{"compound": "CH2C(C)CH2 adsorbed on (10-11)-oriented ε-TaN terminated by nitrogen atoms", "method": "r2SCAN+rVV10//rev-vdW-DF2", "remark": "the same calculation in rev-vdW-DF2 missed its lab check", "energy of formation from CH4(g) and H2(g) [eV]": 3.59}